First-principles data

| Formula | Symmetry | Functional | Remark | Energy relative to the composition-weighted average of Li2O and Na2O in their Fm-3m forms [meV per atom] |
|---|---|---|---|---|
| Na3Li5O4 | No. 215 | r²SCAN | doubtful: it includes the strain energy of another functional's geometry | 129.2 |